Computed values

rev-vdW-DF2 run on Ti(N(CH3)2)2Cl2 adsorbed on Al-terminated γ-TiAl(110) precovered with 5.8 C2H5 per nm², 1.37 nm² cell (remark: the surface itself rearranges; may include a further rebuilding of the surface) finished: longest Ti-N bond length within the adsorbate = 1.88 Å, longest C-N bond length within the adsorbate = 1.46 Å, Ti-Cl bond length within the adsorbate = 2.25 Å